When gaseous Zn(C2H5)(NH2) is calculated with ωB97X-D3(BJ), the dipole moment is 0.64 D.

When gaseous PtHBrCl2(CO)2 is calculated with ωB97X-D3(BJ), the dipole moment is 4.46 D.

We ran ωB97X-D3(BJ) on gaseous V(CH3CH(CH3)O)Cl3 and found that its dipole moment is 3.82 D.

When gaseous Fe(C5Me5)(C11H11) (C11H11 has SMILES Cc1ccc(C)[c-]2cccc12) (from the crystal with space group P21/c, 4 formula units per primitive cell) is calculated with rev-vdW-DF2, the dipole moment is 1.33 D and the mean Fe-C bond length is 2.045 Å.

When gaseous TiCpCl2I is calculated with ωB97X-D3(BJ), the dipole moment is 4.74 D.